Computed values

compound; symmetry; case; functional; remark; result
MgCl2 bulk; R-3m; etch reaction MgCl2(s) + 2 CH3CN(g) → MgCl2(CH3CN)2(g); rev-vdW-DF2//r²SCAN+rVV10; only r2SCAN+rVV10 has a lab check's verdict; overall ΔE per removed atom 0.63 eV
the aqueous cleavage of the Si-Si bond of Si(SiH3)2(OH)-SiH3 (a cluster model of silicon) by F⁻; -; 6 further explicit waters, etchant at 1 mol/L, associative path; ωB97M-V/SMD//B3LYP-D4; "this method missed its lab check; no saddle was found, so a constrained structure stands in for it"; electronic energy of TS2 (Si–Si bond cleavage) relative to separated reactants 8.0 kJ mol⁻¹
pristine Pt(111); -; one impact of a neutral 6.8 eV Xe atom, polar angle of incidence 45°, impact parameters of 0.89 Å and 1.11 Å with respect to two first-layer Pt atoms, surface temperature 0 K, depth counted downward from the top host atom; r²SCAN molecular dynamics; one trajectory, not a mean; "E_kin of the projectile at 118.7 fs 2.62 eV; E_kin of the projectile at 141.7 fs 2.75 eV; E_kin of the projectile at 200.7 fs 3.48 eV; E_kin of the projectile at 229.4 fs 3.50 eV; E_kin of the projectile at 258.1 fs 3.47 eV; E_kin of the projectile at 315.9 fs 3.41 eV"
(2×1)-reconstructed Ge(001) with all other surface sites left bare; -; band of the Ge-H stretch of GeH bonded to three Ge (one mode per cell) at the reacting site before the step I* + H* → HI(g) (at facing atoms of two dimer rows (Ge-I and Ge-H)), in-plane cell area of 2.6 nm²; DFT (PBEsol); -; average length of the stretching bonds 1.546 Å
the gas-phase dissociative electron attachment e⁻ + AlF3(C2H4) → AlF3⁻ + C2H4; -; -; CCSD(T)//ωB97X-D3(BJ); not checked against measurements; thermodynamic threshold (T = 0 K) -0.27 eV
(2×1)-reconstructed Si(100) carrying one Cl on every dimer atom; -; "etch step (*Si)2SiCl2 + Cl(g) → (*Si)SiCl3 + *Si• (Cl• breaking the Si-Si back bond; once the site has reacted with 1 Cl2), surface area of 1.18 nm² per cell"; RPBE//r²SCAN+rVV10; "r2SCAN+rVV10 missed its lab check on barriers; includes the strain of a crowded layer; semilocal DFT tends to lower or remove radicals' barriers; the path was followed in a higher electronic state; the saddle may be that of another motion"; "activation barrier relative to the adsorbed state 0.45 eV; reverse activation energy 2.04 eV"
non-crystalline Al2O3 with 7.2 surface OH groups per square nanometer; -; "reaction iPrOH → OiPr* + H* (by O-H scission; iPrOH = isopropanol), 1.11 nm² supercell, gas pressure 10 Pa"; transition-state theory on r²SCAN+rVV10; "this method missed its lab check on sticking probabilities; one patch of a glass that a learned potential made; the slab has a lower form; with estimated vibrations"; "log10(ν / s⁻¹) of the reaction out of the adsorbed state at 250 °C 12.2; decadic logarithm of the rate coefficient in s⁻¹ for reaction out of the adsorbed state at 250 °C 7.7"
a 5-layer stack of WS2 in AbA BcB CbC BcB CaC stacking; -; sites lettered from the bottom, anions in capitals; rev-vdW-DF2; not checked against measurements; "⟨φ⟩_2 − ⟨φ⟩_1 (layer averages of the electrostatic potential at the atoms, numbered from the lowest layer) -52.4 mV; ⟨φ⟩_3 − ⟨φ⟩_2 (layer averages of the electrostatic potential at the atoms, numbered from the lowest layer) -0.7 mV; ⟨φ⟩_4 − ⟨φ⟩_3 (layer averages of the electrostatic potential at the atoms, numbered from the lowest layer) 0.1 mV; ⟨φ⟩_5 − ⟨φ⟩_4 (layer averages of the electrostatic potential at the atoms, numbered from the lowest layer) -68.3 mV"
β-Si3N4; -; (Si_N + V_N) complex, ground-state configuration in each charge state; HSE06 hybrid DFT; not checked against measurements; "change in defect formation energy at -1.5% volumetric strain under hydrostatic deformation, charge state 0 276 meV; change in defect formation energy at +1.5% volumetric strain under hydrostatic deformation, charge state 0 -283 meV; E_form(ε_biax = -2%) − E_form(ε_biax = 0), (001) plane, q = 0 450 meV; E_form(ε_biax = +2%) − E_form(ε_biax = 0), (001) plane, q = 0 -572 meV; formation energy at -1% strain under [100] uniaxial stress relative to the unstrained crystal, charge state 0, energetically most favourable orientation -96 meV; formation energy at +1% strain under [100] uniaxial stress relative to the unstrained crystal, charge state 0, energetically most favourable orientation -362 meV"
α-cristobalite SiO2(101) with 4.9 single silanols per nm²; -; "Si atom (in SiH2; bonded to 2 H, and to O and Si of the surface) of reacted SiH2 (turned into H3OSi (with OH from the slab, on Si)), coverage 0.61 per nm²"; PBEsol ΔSCF on r²SCAN+rVV10 geometries; "not checked against measurements; other products may be lower"; ΔEB(Si 2p3/2) relative to Si bound to 2 H in SiH2(g) -1.68 eV
clean (110) surface of RuAl; -; N atom (bonded to N) of intact adsorbed N2, adsorption density 1.00 nm⁻²; r²SCAN+rVV10; -; "r(N-N) 1.11 Å; z − z(top heavy atom of the adsorbate-free surface) 3.2 Å"
H_i at the SiO2/GaN interface for both polarities of GaN; -; 0.1 Å into the amorphous SiO2 from interface 2, the N face, (000-1), of GaN against SiO2, bonded to 1 N at charge +1, bonded to 1 Si at charge -1, Fermi level at the VBM of GaN, against H2 molecules; HSE06 hybrid DFT; "one site in one model; not checked against measurements"; "E^f (q = +1) -2.69 eV; E^f (q = -1) 4.10 eV"
I-doped β-Ga2O3 (C2/m, 2.78% of O sites substituted, 1.6×10²¹ cm⁻³); -; periodic array of neutral dopants, site beside 3 Ga (1 of them tetrahedral), at the undoped r2SCAN lattice, no spin-orbit coupling; TASK on r²SCAN geometries; "not checked against measurements; forms that distort the whole host were lower"; "host-core-aligned shift of the conduction band minimum (CBM) with doping -0.031 eV; spectral weight retained by the conduction band edge 92 %; atom-projected weight of I at the conduction band edge EC 1.4 %"
Mo5SiB2 T2 phase; -; cell and coordinates from the r²SCAN meta-GGA; r²SCAN with spin–orbit coupling; -; "ballistic conductance per unit area across the (001) plane 0.758 ×10¹⁵ S/m²; ballistic conductance per unit area across the (100) plane 0.653 ×10¹⁵ S/m²; ballistic conductance per unit area across the (110) plane 0.656 ×10¹⁵ S/m²; ballistic conductance per unit area across the (101) plane 0.710 ×10¹⁵ S/m²; ballistic conductance per unit area across the (111) plane 0.693 ×10¹⁵ S/m²"
dissociative ionization of gaseous SnHCl into SnCl + H⁺ + 2 e⁻ by electron impact; -; -; PBE0-D3(BJ)//ωB97X-D3(BJ); not checked against measurements; thermodynamic threshold (T = 0 K) 16.06 eV
wurtzite AlN with Zn on 8.33% of the cation sites and Si on 8.33% of the cation sites; -; (0001) film at +2% biaxial strain, one quasi-random Al40Zn4Si4N48 cell, single domain; r²SCAN+rVV10; not checked against measurements; "elastic modulus C11 359 GPa; elastic modulus C12 110 GPa; elastic modulus C13 105 GPa; elastic modulus C33 324 GPa; elastic modulus C44 122 GPa"
TiCl4 bound to hydroxylated bixbyite-phase In2O3(111), areal density of bridging OH 3.4/nm²; -; molecularly adsorbed at 0.56 per nm²; HSE06-D3//r²SCAN+rVV10; "not checked against measurements; a bond of the surface opens"; adsorption energy (negative if bound) -3.07 eV
acetylacetone (enol) adsorbed on Si0.5Ge0.5(100)-(2×1), with one H on each dimer atom; -; coverage 0.82 per nm², reacted: C5H9O2 (with H from the surface, on Si), 1 O-H bond opened and 1 O-H bond formed; rev-vdW-DF2//r²SCAN+rVV10; "not checked against measurements; one random arrangement of the alloy; other products may be lower"; energy change on reactive adsorption of the gas-phase molecule (negative if exothermic) -1.06 eV
interstitially incorporated Sb in amorphous Si3N4; -; q = -1, EF = Eg/2 above the VBM, average of the lowest-energy sites of all cells; PBEsol on r²SCAN geometries; "not checked against measurements; a learned potential made the glass; the guest binds to a flaw of the glass in some cells"; "heat of solution relative to bulk Sb 3.31 eV; solution energy relative to a free Sb atom 0.21 eV"
AlAs; -; F_i defect; r²SCAN with HSE06 band edges; a lower state may be missing; "highest stable defect charge state 1 e; q_min (lowest stable charge state) -1 e"
clean (010)-oriented NiSi surface (Pnma convention, b shorter than a and c); -; C atom (bonded to H, N and C, and to Si of the surface) of intact adsorbed pyridine, adsorption density 0.89 nm⁻²; r²SCAN+rVV10; "the thin slab distorts; the surface is metastable, as it has a lower form"; "interatomic distance between bonded C and H atoms 1.10 Å; interatomic distance between bonded C and N atoms 1.49 Å; r(C-C) 1.50 Å; interatomic distance of the C-Si bond (adsorbate to substrate) 2.04 Å; z − z(top heavy atom of the adsorbate-free surface) 1.7 Å"
reaction SeBr4(g) + e⁻ → SeBr3⁺(g) + Br⁻(g) + e⁻; -; -; r²SCAN-D4//ωB97X-D3(BJ); not checked against measurements; thermodynamic threshold (T = 0 K) 6.01 eV
SiCl3N(C(CH3)(NCH3))(CH3) adsorbed on Si-terminated IrSi(011) (axes b < a < c); -; -; detailed balance with unit sticking on optB88-vdW//rev-vdW-DF2; "the same calculation in rev-vdW-DF2 missed its lab check on binding energies; a lower, chelated state may have been missed"; "log10(k_des/s⁻¹) at 200 °C 4.4; log10(k_des/s⁻¹) at 300 °C 7.0; log10(k_des/s⁻¹) at 400 °C 8.8"
AlN; -; Al_i defect, charge 0, spin 1/2, about Cs symmetry, nucleus: Al with 4 N at 1.87 to 1.91 Å, 2.83 Å from the atom with the most spin; PBEsol on HSE06 geometries; the isotropic part lacks core polarization; "isotropic hyperfine parameter a for ²⁷Al 23.0 MHz; axial hyperfine coupling constant b of ²⁷Al with A∥ = a + 2b 1.05 MHz"
the Σ3 (55-1)/(117)[1-10] asymmetric tilt grain boundary in fcc Ir; -; -; RPBE; not checked against measurements; ideal work of separation 4.11 J m-2
gaseous Ir(MeCp)(C4H6)⁻; -; doublet, rearranged, anion of: (butadiene)(methylcyclopentadienyl)iridium; ωB97X-D3(BJ); the ion is at best metastable; ZPE correction 5.345 eV
one Zn atom on free-standing pristine monolayer GaSe; -; where it lands, in a periodic sheet of 64 atoms; r²SCAN+rVV10; -; "E_HOMO − E_vac (atom side) -5.80 eV; LUMO energy relative to the vacuum level on the atom's side -3.49 eV"
rutile-phase TiO2 containing 2 Al in place of Ti and 1 vacant O site per 16 formula units; -; lowest arrangement found, (101) film strained 50% of the way to the lattice of RuO2, space group P1, the ideal rutile cell's axes, single domain at 0 K and fixed strain; r²SCAN+rVV10 with PBEsol's Born charges and ε∞; "this method missed its lab check; the rutile cell can't hold a distortion that may lower it; a very soft mode makes the permittivity uncertain normal to the film; for one orientation of the dopants; the cell is polar, so this may be a frozen ferroelectric's response; undoped rutile TiO2 comes out much too soft"; "minimum principal static relative permittivity 60.7; intermediate principal static dielectric constant 108; maximum principal static relative permittivity 530"
reaction Ru(CH3)Cp(CO)2* + O* → Ru(CH3)Cp(CO)* + CO2* on Ru(0001); -; -; RPBE//rev-vdW-DF2; this method puts whole depositions too far uphill; reaction energy for separately adsorbed reactants and products 0.70 eV
reaction RhO(EtCp)* → RhO* + (EtCp)* on Rh(211); -; -; RPBE//rev-vdW-DF2; "a bond is so stretched that an adsorbate may be little more than its pieces; the saddle has no imaginary mode on a rigid slab; the barrier may be far too high, as the path may not begin at the reactant's lowest pose"; forward barrier Ea,fwd, referenced to the adsorbed reactant 0.33 eV
monoclinic ZrO2(-111) after fluorination to a coverage of 18.0 F/nm²; -; recoil ejection of O from the surface, O sitting 1.89 Å below the top atom, 3-fold coordinated to substrate Zr, kicked straight out along the normal, lateral cell area 1.33 nm², 0 K; r²SCAN molecular dynamics; "not checked against measurements; from the kinematics of one elastic head-on hit from behind, so not a sputtering threshold"; "lowest helium-ion bombardment energy capable of producing the threshold recoil 16.9 eV; lowest neon-ion bombardment energy capable of producing the threshold recoil 11.0 eV; lowest argon-ion bombardment energy capable of producing the threshold recoil 13.2 eV; lowest krypton-ion bombardment energy capable of producing the threshold recoil 20.1 eV; lowest xenon-ion bombardment energy capable of producing the threshold recoil 27.9 eV; threshold electron energy for knock-on ejection 73.6 keV"
gas-phase adduct of SiH3N(CH3)2 with HCOOH preceding protonolysis to SiH3OCHO and HN(CH3)2; -; singlet spin state; PW6B95-D3(BJ)//ωB97X-D3(BJ); not checked against measurements; relative enthalpy at 298 K (vs. separated reactants) -35.1 kJ mol⁻¹